Calculated properties

Crystal & Space group & Case & Method & Result \\
\hline
KTl4S2I & I4/mcm & - & r2SCAN+rVV10 & net magnetization 0.00 μB/atom \\
SrCa$_2$Tl$_3$ & P4/mmm & - & r2SCAN & volume per atom 30.3 Å3/atom \\
trilithium niobate (Li$_3$NbO$_4$) & C2 & - & r2SCAN & formation energy from the elements -2.62 eV/atom \\
NaSnP & P63mc & - & r2SCAN+rVV10 & volume per atom 25.1 Å3/atom \\
RhCd2 & P4/mmm & - & PBEsol & room-temperature resistivity 5.5 μΩ·cm \\
Li$_2$MgGeSe$_4$ & I-4 & - & HSE06 & calculated minimum direct band gap 3.17 eV \\
Sn$_3$SeS$_2$ & P2$_1$/c & gap: HSE06, wavelength: 1550, thickness: 500 & r2SCAN with independent particles and HSE06's gap & polarization-dependent absorption edge shift 0.20 eV; optical absorption coefficient α at 1550 nm 0.00 per μm; maximum theoretical power conversion efficiency (PCE) of a solar absorber layer 500 nm thick 23.0 %; ε$_∞$ (IPA) 11.61 \\
Ca$_3$Tl$_5$ & Cmcm & - & r2SCAN+rVV10 & transport spin polarization (negative if minority spins dominate) 0.0 %; v$_F$ (rms) 5.56 10⁵ m/s; lowest intraband plasma frequency over all polarization directions 3.31 eV; electron mean free path–resistivity product λρ_0 26.1 10⁻¹⁶ Ω m²; minimum ρλ over the transport axes 25.5 10⁻¹⁶ Ω m²; ρ$_{0λ}$ along the worst transport axis 27.3 10⁻¹⁶ Ω m² \\